Simulation summary

compound & system & functional & remark & (+2/0) charge transition level above the VBM of Si0.25Ge0.75 [eV] \\
\hline
Ge dangling bond (backed by two Ge and one Si) with added SH near the interface of SiO2 on relaxed Si0.25Ge0.75(001) & 0.5 Å deep in Si0.25Ge0.75, measured from interface 2 & r²SCAN & one site in one model; one charge is only metastable; a lower structure may be missing; the passivant also bonds to other atoms; its depth differs with its charge; the same calculation in HSE06 missed its lab check & -0.87 \\